Substitutional Fe on the Mn site in YMn2Si2 (I4/mmm) (1/10 substitution) was studied in DFT-PBEsol, where its DOS within ~0.4 eV of EF equals 0.605 states/eV per atom, its spin polarization near the Fermi level equals -12.49 %, its M_tot per cell equals 16.69 μ_B and its largest atomic spin magnetic moment equals 1.825 μ_B.